Computed values

compound  space group  system  functional  result  experiment
MnNi₂  I4₁/amd  -  r2SCAN  volume 11.5 Å³ per atom  -
Cu₂ZnSiTe₄  I4̄  -  HSE06 with spin-orbit coupling  calculated band gap 1.04 eV  Cu2ZnSiTe4 (tetragonal, I-42m): band gap = 1.47 eV
Ba2MgP2  Cmc21  -  r2SCAN+rVV10  shear modulus 25 GPa; Young's modulus 63 GPa  -
NaTaN₂  P2/c  neutral point defect V_N  r2SCAN  change of the net moment by a vacancy 0.00 μB  -
Rb₂Al₂Sb₂O₇  P3̄m1  -  r2SCAN  shear modulus 26 GPa; Young's modulus 67 GPa  -
Sr₂PdSn₆  P3̄m1  neutral point defect V_Sr  r2SCAN  change of the net moment by a vacancy 0.00 μB  -
Be₃₅FeSe₃₆  P1  -  r2SCAN  volume 18.4 Å³ per atom  -
Cu5Al6  Immm  -  r2SCAN  energy of the cheapest swap of two unlike atoms 0.89 eV  -
La3SbSe2  Immm  -  r2SCAN+rVV10  energy of formation -2.02 eV per atom  -
orthorhombic Sr₂Si  Pnma  -  r2SCAN+rVV10  density 3.42 g/cm³; energy above competing phases -37 meV/atom; cohesive energy 3.38 eV/atom  -
TiPtAl(101̄3) surface  P6₃/mmc  -  PBEsol  surface energy 1.87 J/m²  -
Sc₄N(241̄) surface  C2/c  -  r2SCAN  adsorption energy of whole H2 in r2SCAN -0.19 eV  -
Mn₈Al₁₉  Cm  no spin  r2SCAN  volume 13.8 Å³ per atom  -
LuGaO3  P63/mmc  (10-10) surface  r2SCAN  ionization potential 5.88 eV  -
Y2PtGe  P21/m  interstitial Ni  r2SCAN  binding energy of one added Ni atom -0.88 eV; volume that one added Ni atom takes up 8.1 Å³; change of the cell's net moment with one Ni atom added 0.00 μB  -
CaTa11N12  R32  -  r2SCAN  shear modulus 229 GPa; Young's modulus 555 GPa  -
Sc4CSb2  I4/mmm  -  r2SCAN+rVV10  density 4.98 g/cm³; energy above competing phases -21 meV/atom; cohesive energy 5.32 eV/atom; states at Fermi level 0.69 per eV per atom  -
CoZn₃  P6₃/mmc  -  r2SCAN  density 8.27 g/cm³; energy above competing phases 58 meV/atom; cohesive energy 2.29 eV/atom; states at Fermi level 0.39 per eV per atom  -
Na2CuF4  P21/c  (10-2) surface  r2SCAN  surface energy 0.31 J/m²  -
Y₃AgGa₃(201̄) surface  C2/m  -  r2SCAN  work function 3.13 eV  -
Lu₃Fe₇Co₂(0001) surface  R3̄m  another cut  r2SCAN  surface energy 2.02 J/m²  -
TiMoC₂  R3̄m  -  r2SCAN  volume 10.2 Å³ per atom  -
ScTi₄N₄  I4/m  -  r2SCAN  net moment 0.00 μB per atom  -
Zr₅Rh₃  P6₃/mcm  -  r2SCAN  bulk modulus 150 GPa  -
AlB2-type ZrB2  P6/mmm  (10-11) surface  r2SCAN  surface energy 2.94 J/m²  -
Cu₃In₂GaSe₆  C2  -  r2SCAN  shear modulus 26 GPa; Young's modulus 68 GPa  -
Cd₄OS₃  Pmn2₁  point defect N_O  r2SCAN, against HSE06's band edges  defect's donor level, below the conduction-band bottom 1.31 eV; defect's acceptor level, above the valence-band top 0.93 eV; defect's deepest level, from the nearer band edge 0.84 eV  -
Li2CaAu3  P63/mmc  (10-11) surface, another cut  r2SCAN  surface energy 0.78 J/m²  -
primitive tetragonal YRh₄B₄  -  -  r2SCAN  energy of formation -0.64 eV per atom  -
NdAgSn  P63mc  -  r2SCAN+rVV10  density 8.23 g/cm³; energy above competing phases -62 meV/atom; states at Fermi level 0.13 per eV per atom  -
NaReO4  I41/a  -  r2SCAN+rVV10  net moment 0.00 μB per atom  -
Pt₂S₃  R3̄m  -  r2SCAN+D4  density 8.89 g/cm³; energy above competing phases 86 meV/atom; states at Fermi level 0.20 per eV per atom  -